RuIrF6 [R-3, no. 148]
functional: r2SCAN shifted to the HSE06 gap
ordinary refractive index at 589 nm: 2.31
RI at 589 nm (along c): 2.39

Sr2Cu(PO4)2 [C2/m, no. 12]
functional: r2SCAN shifted to the HSE06 gap
589 nm refractive index for polarization 11° off the c-axis: 1.59
refractive index n at 28° from [100] (λ = 589 nm): 1.66
refractive index along the b axis at 589 nm: 1.69

MoSi2O6 [C2/c, no. 15]
functional: r2SCAN+U shifted to the HSE06 gap
refractive index along the b axis at 589 nm: 1.92
refractive index n at 24° from [100] (λ = 589 nm): 1.96
589 nm refractive index for polarization 44° off the c-axis: 2.03

Rb4Cd3Cl10 [I4/mmm]
functional: r2SCAN+rVV10 shifted to the HSE06 gap
ordinary refractive index at 589 nm: 1.74
RI at 589 nm (along c): 1.75